DFT results

Q: What does r2SCAN+rVV10 give for an I atom (bonded to Si of the surface; accepting an H bond from O) of reacted HI (split into I (on Si) and H (on Si)) on (OH + H)/Si(100)-(2×1) (one pair per dimer, all OH on one side of the row) (0.85 nm⁻² coverage) (remark: the surface is metastable, as it has a lower form; other products may be lower)?
A: The bond length I-Si (to the surface) is 2.53 Å, the hydrogen-bond length from H to its acceptor (accepted from O) is 2.71 Å and the height above the adsorbate-free surface's top heavy atom is 0.6 Å.

Q: What does r2SCAN with semicore states give for a Ga atom (bonded to 4 O at 1.83 to 1.87 Å) (the lower in coupling of 2 such) in amorphous In-Ga-Zn oxide (In:Ga:Zn = 1:4:1) (defect-free, quenched sample 8) (remark: such values missed their lab check; a learned potential made the glass)?
A: The quadrupole coupling C_Q of ⁷¹Ga is -14.3 MHz.

Q: What does rev-vdW-DF2 give for an ordered monolayer of the carboxylic acid C9H18O2 (R-COOH → RCOO* + H*, R = octyl, H* on a surface anion) on adsorbate-free rutile-type SnO2(110) (2-molecule cell, 3.11 molecules/nm²) (remark: this kind of calculation missed its lab check; sensitive to the slab's thickness; such tilts were far too large)?
A: The mean tilt of the tails from the surface normal is 56 degrees.

Task: estimate the r²SCAN result for interstitial Pt in ferroelectric LiNbO3 (space group R3c) (remark: the spin is unsure; a lower state may be missing).
Answer: unpaired electrons (charge -2) 0.0

Q: What does ωB97M-V/SMD//B3LYP-D4 give for the third transition state in the aqueous cleavage of the Sc-O bond of Sc(OH)2(H2O)-OSi(OH)3 (a cluster model of a silicate of Sc) by HF2⁻ (3 further explicit waters, etchant at 1 mol/L, a path on which the metal first binds the new group; at this point: 2 H transfers)?
A: The Sc-O Wiberg bond order (bond to the leaving group) is 0.29, the intrinsic atomic orbital charge on the central Sc is 1.40 e and the intrinsic atomic orbital charge on the leaving O is -0.93 e.

Task: estimate the optB88-vdW//rev-vdW-DF2 result for the reaction CH3CHC* → CH2CHC* + H* on Al/Cu-terminated θ-CuAl2(101) (remark: the same calculation in rev-vdW-DF2 missed its lab check).
Answer: activation barrier from the adsorbed reactant 1.38 eV

Q: What does GGA-PBEsol give for S on O's site next to a vacancy of O in HfSiO4 (space group I41/amd) (in the lowest form on its migration path) (remark: not checked against measurements)?
A: The relaxation volume (charge +2, Fermi level at the valence band top) is 8.5 Å³ and the relaxation volume (charge +2, Fermi level at the conduction band bottom) is 15.9 Å³.

Task: estimate the B2GP-PLYP-D3(BJ)//ωB97X-D3(BJ) result for the gas-phase dissociative ionization e⁻ + Zr(OMe)4(OMe2) → Zr(OMe)4⁺ + Me2O + 2 e⁻ (remark: not checked against measurements).
Answer: thermochemical threshold energy at 0 K 9.51 eV

Task: estimate the HSE result for an In vacancy near the In-terminated InP(001)/Al2O3 interface (distance into InP from interface 1 of 0.2 Å, interface 1 being the upper (001) face of InP with cation termination, against Al2O3, neighbours 3 O + 2 P) (remark: one site in one model; a metastable level; includes a wider rearrangement of the stack; not converged with the cell's size; this method missed its lab check).
Answer: transition level above valence band of InP (0/-1) 0.99 eV, transition level below conduction band of InP (0/-1) 0.33 eV, transition level above valence band of amorphous Al2O3 (0/-1) 2.71 eV and transition level below conduction band of amorphous Al2O3 (0/-1) 2.73 eV

Task: estimate the HISS result for an O vacancy near the interface of amorphous Al2O3 on monolayer MoS2 (6.2 Å into the amorphous Al2O3 from interface 1, at a site bonded to 3 Al) (remark: one site in one model; one charge is only metastable; a nearby site is lower; a lower state of another sort isn't counted; includes a wider rearrangement of the stack; not converged with the cell's size; a lower structure may be missing; the same calculation in HSE06 missed its lab check).
Answer: transition level above valence band of monolayer MoS2 (+2/+1) 3.69 eV and transition level above valence band of monolayer MoS2 (+2/0) 3.24 eV

Task: estimate the PBEsol on HSE06 geometries result for Mg on Al's site next to a vacancy of N in wurtzite AlN (space group P63mc) (charge +1, spin 1/2, about Cs symmetry, nucleus: Al with 3 N at 1.82 to 1.83 Å, 3.6 Å from the atom with the most spin).
Answer: quadrupole coupling eQVzz/h of ²⁷Al 27.0 MHz and net spin on the atom (in its Voronoi cell) 0.097 electrons

Task: estimate the TASK result for the hydrogen interstitial (H_i) in the vicinity of the Si(001)–SiO2 interface (structural model 2) (d = 7.0 Å into Si from interface 2, 2-fold Si coordination for q = +1, 1-fold for q = -1) (remark: one site in one model; its depth differs with its charge; the same calculation in HSE06 missed its lab check).
Answer: effective correlation energy U (charge 0) 0.00 eV

Task: estimate the rev-vdW-DF2 result for the reaction Ta(N(CH3)2)5(NH3)* → Ta(HN(CH3)2)(N(CH3)2)4(NH2)* on N-terminated ε-TaN(10-11) (remark: this method missed its lab check; further bonds break past the saddle).
Answer: activation barrier from the adsorbed reactant 0.40 eV

Task: estimate the r2SCAN on HSE06 geometries result for substitutional Ga on the Al site adjacent to a Cu interstitial defect (Ga_Al–Cu_i) in α-aluminum(III) oxide (space group R-3c) (charge state +3, total spin 1, approximate point group C1).
Answer: net spin on all the Al atoms -0.01 electrons, net spin on all the Cu atoms 0.94 electrons, net spin on all the Ga atoms 0.00 electrons and net spin on all the O atoms 1.06 electrons

Q: What does HSE06 on r2SCAN geometries give for a Zn atom (bonded to 4 O; 2.74 Å from the defect) at an O vacancy holding two H (charge +2; as one H on metal and a hydroxyl; the missing O was bonded to 2 Ga and 1 Zn; nearest metals Ga at 1.8 Å, Ga at 1.9 Å, Zn at 2.6 Å, Zn at 3.2 Å and Ga at 3.4 Å) in non-crystalline In–Ga–Zn oxide with [In]:[Ga]:[Zn] = 1:3:6 (remark: such values missed their lab check; a learned potential made the glass)?
A: The quadrupole coupling C_Q of ⁶⁷Zn is 18.9 MHz.

Q: What does r²SCAN give for an O vacancy with added H near the interface of orthorhombic Hf0.5Zr0.5O2(100) on amorphous SiO2 (depth in a-SiO2 = 1.9 Å, relative to interface 1) (remark: one site in one model; not checked against measurements)?
A: The binding energy (positive if bound) relative to interstitial H 2.8 Å into the amorphous SiO2 (Fermi level at the CBM of orthorhombic Hf0.5Zr0.5O2) is 0.55 eV.

Task: estimate the r2SCAN-D4/SMD//B3LYP-D4 result for the Si–N bond-breaking reaction between HF and Si(NH2)2(OH)-NHSiH3 (silicon nitride in the cluster approximation) under aqueous conditions (6 additional explicit waters, etchant concentration 1 mol/L, associative mechanism, alternative to the lowest-energy path located) (remark: this method missed its lab check; rough, as a constrained structure stands in for a saddle; ωB97M-V's Si-N barriers are far below those from measured etch rates).
Answer: Gibbs energy barrier at 25 °C (largest rise from the reactants or any minimum reached first) 40.5 kJ/mol

Task: estimate the RPBE//r2SCAN+rVV10 result for the reaction Hf(PMe3)* + 4 F* → Hf vacancy + HfF4(PMe3)(g) at a top Hf atom (originally bonded to 6 F; already out on the surface, 6.3 Å from its lattice site) on F-terminated m-HfO2(-111) (18.3 F nm⁻²) (for a reconstructed variant of the surface, lateral cell area 1.31 nm²) (remark: not checked against measurements; a state may be metastable; the surface has many rebuilt forms, and lower ones may exist; the surface is metastable, as it has a lower form).
Answer: desorption energy of the etch product 0.67 eV

Q: What does HSE give for substitutional P on the Ge site adjacent to substitutional Y on the Ge site (P_Ge–Y_Ge) in quartz-type germanium(IV) oxide (charge +1, spin 1/2, about C1 symmetry, nucleus: O with 1 Ge at 1.81 Å and 1 Y at 2.48 Å, with the most spin) (remark: a lower, rearranged state exists)?
A: The principal ¹⁷O hyperfine value (smallest in size) is 88.2 MHz, the principal ¹⁷O hyperfine value (middle in size) is 91.6 MHz, the principal ¹⁷O hyperfine value (largest in size) is -317 MHz and the core-polarization part of the isotropic ¹⁷O hyperfine coupling is 115 MHz.

Q: What does LDA give for B3-type GaN with cation-site occupancies of 8.33% Li and 8.33% Ta (relaxed lattice parameters and positions (zero stress), one Ga40Li4Ta4N48 SQS, no configurational averaging) (remark: the same calculation in HSE06 missed its lab check)?
A: The computed band gap (counting any defect levels) is 0.87 eV.

Task: estimate the LAK with a full core hole on r2SCAN geometries result for an O atom (neighbours Ga at 1.83 Å (which has 4 O), Zn at 1.88 Å (3 O), Zn at 1.90 Å (3 O); 3.28 Å from the defect) at an O vacancy (charge 0; the missing O was bonded to 1 In and 2 Zn; nearest metals In at 1.7 Å, Zn at 1.7 Å, Zn at 2.9 Å, Ga at 3.1 Å and Ga at 3.3 Å) in low-density a-InGaZnO4 model with ρ = 5.24 g·cm⁻³ (convolved with a 1 eV broadening function, energies calibrated on the observed peak of ZnO) (remark: not checked against measurements; a learned potential made the glass).
Answer: peak cross-section of the O K-edge absorption (1st of 2 peaks) 1.24 Mb and peak cross-section of the O K-edge absorption (2nd of 2 peaks) 0.89 Mb

Q: What does r2SCAN+rVV10 give for the band of the bend of CH bonded to two C and Hf (mixed with the C-C stretch of CH bonded to two C and Hf; the highest in wavenumber of 5 such; 4 modes per cell) at the reacting site after the step O-Hf(C5H5)2Cl* + H2O → O-Hf(C5H5)2(OH)* + HCl (earlier: HfCp2Cl2 binds at O-H and loses Cl as HCl) on α-cristobalite SiO2(101) with a single-silanol density of 4.9 nm⁻² (1.6 nm² surface cell) (remark: such values missed their lab check in r2SCAN+rVV10; the product may have lower forms)?
A: The harmonic wavenumber (intensity-weighted mean) is 1471 cm-1 and the harmonic wavenumber with D in place of H is 1350 cm-1.

Task: estimate the r2SCAN+rVV10 result for layered hexagonal (held flat) Al0.67Sc0.33N with Zn on 8.33% of the cation sites and O on 8.33% of the anion sites (stress-free, one quasi-random Al28Sc16Zn4N44O4 cell) (remark: not checked against measurements).
Answer: energy relative to the wurtzite phase 86.2 meV per formula unit

Q: What does optB86b-vdW on r2SCAN geometries give for substitutional Ni on the Si site (Ni_Si) in cubic trimolybdenum silicide (space group Pm-3n) (rich limits from the elemental reference phases or the onset of spontaneous vacancy formation, neglecting secondary compound phases) (remark: not checked against measurements)?
A: The solution energy (Mo-rich, Ni from bulk Ni) is -0.17 eV and the solution energy (Si-rich, Ni from bulk Ni) is 1.05 eV.

Q: What does LDA give for La- and V-codoped o-ZrO2 (Pca2₁), La at 3.12% and V at 3.12% of the cation sublattice (no applied stress, one quasirandom Zr30LaVO64 supercell, single-domain homogeneous reversal by way of the T phase (P4_2/nmc)) (remark: not checked against measurements)?
A: The switching barrier is 20.5 meV per formula unit, the energy of the reversed state relative to the start, with the dopants left in place is -9.2 meV per formula unit and the spontaneous polarization (half the charge switched along c) is 51.4 μC/cm².

Task: estimate the harmonic transition-state theory on optB88-vdW//rev-vdW-DF2 result for the HCOOH* → COOH* + H* step on Mo(110) with a PhCH3 precoverage of 1.1 nm⁻² (supercell area of 1.75 nm²) (remark: the same calculation in rev-vdW-DF2 missed its lab check on clean surfaces' barriers; the barrier may be too high, as the path starts above the reactants' lowest state; any barrier to entering the layer is left out).
Answer: log10 of the reaction probability per collision from the gas (300 °C, if the layer doesn't block it) 0.0

Q: What does r²SCAN give for wurtzite-structure Zn0.67Mg0.33O with 4.17% cation-site occupancy by tin and 4.17% charge-compensating metal-site vacancies (cell relaxed to zero stress, single Zn28Mg16Sn2O48 SQS, all units switched together via the layered hexagonal phase) (remark: the same calculation in r2SCAN+rVV10 missed its lab check; real films switch at far lower fields)?
A: The intrinsic coercive field from the path's steepest slope (forward) is 5.1 MV/cm and the intrinsic coercive field from the path's steepest slope (backward) is 7.2 MV/cm.

Task: estimate the rev-vdW-DF2 result for an ordered monolayer of the phosphonic acid C10H6F17O3P (R-PO(OH)2 → RPO3H* + H*, R = 1H,1H,2H,2H-perfluorodecyl, H* on a surface anion) on bare (001)-oriented monoclinic ZrO2 surface (remark: this kind of calculation missed its lab check; at one density or more, protons moved, so the layer isn't quite the equation's product; at one density or more, includes a rearrangement of the surface; at one density or more, the reference surface relaxed to a lower form).
Answer: packing density with the lowest energy per molecule (out of 1.86, 2.48 and 3.73) 1.86 molecules/nm²

Task: estimate the GGA-PBEsol result for Pb-substituted perovskite SrTiO3 (4 Pb on Sr sites per 8 formula units) (single quasirandom supercell, lattice fixed at its zero-stress parameters, P42mc phase, a ≤ b ≤ c in pseudocubic notation, single-domain state at 0 K) (remark: the same calculation in r2SCAN+rVV10 missed its lab check; the cell is polar, so this may be a frozen ferroelectric's response; omits the quantum motion that keeps real SrTiO3 non-polar).
Answer: mean static permittivity 138, static permittivity along a 187, static permittivity along b 187 and static permittivity along c 40.2

Task: estimate the r²SCAN result for interstitial H in amorphous In-Hf oxide (In:Hf = 5:1) (155-atom sample no. 3, Fermi level at the conduction band minimum, against ½H2) (remark: a learned potential made the glass; the activation energy is too high, to judge by measurements on In-Ga-Zn oxides).
Answer: lowest formation energy plus long-range migration barrier (charge +1) 0.21 eV

Task: estimate the PBE0-D3(BJ)/SMD//B3LYP-D4 result for the aqueous cleavage of the In-N bond of In(OH)2(H2O)-NHIn(OH)2(H2O) (a cluster model of InN) by water (3 further explicit waters, in pure water, hydrolysis) (remark: this method missed its lab check; includes the metal's uptake of water; the metal may hold too few waters; forms with a further bridge, which can be much lower, were left out).
Answer: Gibbs energy of the reactant complex relative to the separated reactants (25 °C) -21.4 kJ/mol, Gibbs energy of the transition state relative to the separated reactants (In-N breaks and H transfer, 25 °C) 29.7 kJ/mol and Gibbs energy of the product complex relative to the separated reactants (25 °C) -33.1 kJ/mol

Task: estimate the harmonic transition-state theory on RPBE//rev-vdW-DF2 result for the conversion of Rh(acac)(CO)2* to co-adsorbed Rh(CO)2* and acac* on Rh(111) covered beforehand with 3.8 CO per nm² (1.57 nm² cell, acac: acetylacetonate) (remark: may be too fast, as any rise to the separated fragments isn't counted).
Answer: log10 of the forward rate constant in s⁻¹ (200 °C) 1.1, log10 of the forward rate constant in s⁻¹ (300 °C) 3.1, log10 of the forward rate constant in s⁻¹ (400 °C) 4.6 and log10 of the reaction probability per collision from the gas (300 °C, if the layer doesn't block it) -11.5